compound & symmetry & theory & theoretical bandgap energy [eV] \\
\hline
NiLaSi$_2$ & R$\bar{3}$m & r2SCAN+rVV10 & 0.00 \\